DFT results

PBE+D3(BJ) gives neutral interstitial copper (Cu_i) in trigonal Se (P3221, no. 154) (27-atom cell) a maximum host-atom displacement of 0.365 Å.
r²SCAN predicts that a neutral oxygen vacancy (VO) (4-fold site) in monoclinic Ba2LaNbO6 (C2/m, no. 12) (40-atom cell) has a maximum host-atom displacement of 0.229 Å.
PBE gives the neutral niobium self-interstitial (Nb_i) in orthorhombic YNbSi4 (Amm2, no. 38) (30-atom cell) a maximum host-atom displacement of 0.288 Å.
PBEsol predicts that neutral interstitial hydrogen (H_i) in monoclinic Ga3V3N8 (Pm, no. 6) (28-atom cell) has a maximum host-atom displacement of 0.530 Å.
PBEsol predicts that neutral interstitial hydrogen (H_i) in m-HfO2 (24-atom cell) has a maximum host-atom displacement of 0.234 Å.
PBEsol predicts that neutral interstitial hydrogen (H_i) in rhombohedral GaAl3O6 (R3, no. 146) (40-atom cell) has a maximum host-atom displacement of 0.228 Å.
PBE gives a neutral O vacancy (site 1 of 6) in Hf3ZrO8 (Amm2) (24-atom cell) a maximum host-atom displacement of 0.088 Å.
PBE predicts that neutral interstitial boron (B_i) in rhombohedral MgPt2In3 (R3m, no. 160) (24-atom cell) has a maximum host-atom displacement of 0.639 Å.
PBEsol predicts that a neutral O interstitial in rock-salt TaC (Fm-3m) (32-atom cell) has a maximum host-atom displacement of 0.325 Å.
PBEsol predicts that neutral interstitial carbon (C_i) in orthorhombic V6O7F5 (Amm2, no. 38) (36-atom cell) has a maximum host-atom displacement of 0.736 Å.
LDA predicts that the neutral phosphorus self-interstitial (P_i) in orthorhombic Hf3Si3P8 (Imm2, no. 44) (28-atom cell) has a maximum host-atom displacement of 0.218 Å.
PBE predicts that the neutral oxygen self-interstitial (O_i) in trigonal Ag2VAlO4 (P-3m1, no. 164) (32-atom cell) has a maximum host-atom displacement of 0.320 Å.